DFT results

## ordered Zr0.75Ti0.25N (P4/mmm, #123), v_Zr^{×} (site 2 of 2), 32-atom supercell at +0.75% (001) epitaxial strain
r²SCAN+SOC results
average DOS within approximately ±0.4 eV of the Fermi level: 0.294 states/eV per atom

## ordered Ga0.2Al0.8Sb (Cm, #8), Sb_i^{×}, 30-atom simulation cell
GGA-PBE results
calculated ε(lowest unoccupied) − ε(highest occupied): 0.000 eV